Computed values

zincblende mercury selenide, under biaxial strain of -3% in the (111) plane
functional: WC
energy relative to the unstrained structure: 13.42 meV atom⁻¹
mean in-plane stress σ∥ (positive = tensile): -2.415 GPa

zinc cyanamide (space group R-3m), under biaxial strain of -2.4% in the (11-20) plane, other dimensions fixed
functional: mBEEF
energy relative to the unstrained structure: 10.83 meV atom⁻¹
mean in-plane stress σ∥ (positive = tensile): -9.381 GPa